First-principles data

amorphous-phase InGaZnO<sub>4</sub>, O atom (of a hydroxyl; neighbours Zn at 1.99 Å (which has 4 O), Zn at 2.04 Å (6 O), In at 2.15 Å (6 O); H at 1.007 Å; 1.01 Å from the defect) at interstitial H (charge +1; as a hydroxyl; nearest metals Zn at 2.3 Å, Zn at 2.3 Å, Zn at 2.6 Å, Zn at 2.6 Å and In at 2.8 Å), 1 eV broadening, energy scale calibrated to ZnO's measured peak by LAK with a full core hole on r2SCAN geometries (remark: such values missed their lab check; a learned potential made the glass) => peak energy of the O K-edge absorption (5th of 5 peaks) 546.3 eV